Computed values

## the reaction CCNH* → CCN* + H* on Ni/Si-terminated NiSi(111)
optB88-vdW//rev-vdW-DF2 results
remark: not checked against measurements
reaction energy at infinite separation of the adsorbed species: -0.19 eV

## OH-terminated a-WO3 (4.1 OH/nm²) as a model for tungsten native oxide, reaction O-H* + Hf(MeCp)2Me2 → O-Hf(MeCp)2Me* + CH4 (Hf(MeCp)2Me2 = dimethylbis(methylcyclopentadienyl)hafnium), supercell area of 1.46 nm²
rev-vdW-DF2//r2SCAN+rVV10 results
remark: not checked against measurements; one patch of a glass that a learned potential made
ΔEr for forming the adsorbed products from the non-interacting reactants: -2.73 eV
ΔE_rxn (separated reactants → separated products): -2.58 eV
energy of desorption of the volatile product: 0.15 eV

## (2×1)-reconstructed Si0.5Ge0.5(100) with each dimer atom capped by one H, reaction Ge-H* + SiH2Cl2 → Ge-Cl* + SiH3Cl, supercell area of 1.22 nm²
r2SCAN+rVV10 results
remark: not checked against measurements; one random arrangement of the alloy
ΔEr for forming the adsorbed products from the non-interacting reactants: -0.08 eV
ΔE_rxn (separated reactants → separated products): 0.18 eV
energy of desorption of the volatile product: 0.25 eV

## elementary step Ru(C2H5)Cl(CO)3(ads) + H(ads) → RuCl(CO)3(ads) + C2H6(ads) on the Al-terminated (100) surface of RuAl
optB88-vdW//rev-vdW-DF2 results
remark: this method puts whole depositions too far uphill
reaction energy at infinite separation of the adsorbed species: -0.69 eV

## CHCHCHC* → CHCHCH* + C* on Si-terminated tetragonal MoSi2(112)
r2SCAN+rVV10//rev-vdW-DF2 results
remark: not checked against measurements; the surface itself rearranges
reaction energy at infinite separation of the adsorbed species: 1.16 eV

## pristine Mo(110), reaction GaCl3 → GaCl2* + Cl* at a full inhibitor layer of (dimethylamino)trimethylsilane (bound by SiMe3(NMe2) → SiC5H14N* + ½ H2; 2.0 per nm²), less one molecule per cell,, supercell area of 1.54 nm²
r2SCAN+rVV10 results
remark: not checked against measurements; other bonds change too
ΔEr for forming the adsorbed products from the non-interacting reactants: -5.30 eV

## the reaction C2H5* → CH3* + CH2* on Rh(211)
RPBE//rev-vdW-DF2 results
remark: not checked against measurements
reaction energy at infinite separation of the adsorbed species: 0.01 eV

## the reaction AlF2* → AlF* + F* on Al-terminated γ-TiAl(110)
RPBE//rev-vdW-DF2 results
remark: this method puts whole depositions too far uphill
reaction energy at infinite separation of the adsorbed species: 0.46 eV